We ran DFT (LDA) on Ge-alloyed polar Pca2₁ ZrO₂ with Ge on 6.25% of cation sites (ε_biax = -1%, (001) film, one Zr₃₀Ge₂O₆₄ SQS, monodomain, axes: 1 long, 3 along P (P = 0 in fluorite)) (remark: not checked against measurements) and found that its elastic stiffness C11 is 392 GPa, its elastic stiffness C22 is 390 GPa, its elastic stiffness C33 is 399 GPa, its elastic stiffness C23 is 143 GPa, its elastic stiffness C13 is 131 GPa and its elastic stiffness C12 is 170 GPa.